First-principles data

hybrid DFT (HSE06) run on HfSnPtS₆ (space group P312), freestanding sheet, number of layers: 4 (remark: doubtful: the cell may not be fully relaxed) finished: valence band maximum below the vacuum level = 7.1 eV
DFT-LDA run on Cd₄AsSe₂I (space group I4̄2m), (100) slab, thickness t = 12.4 Å finished: valence band maximum below the vacuum level = 5.3 eV
DFT (r2SCAN) run on In3P2Sb (space group Cmc21), (110) surface, 8.4 Å film finished: valence band maximum below the vacuum level = 5.4 eV
hybrid DFT (HSE06) run on NaLiZnO₂ (space group C2/m), (100) slab, thickness t = 5.3 Å finished: valence band maximum below the vacuum level = 4.8 eV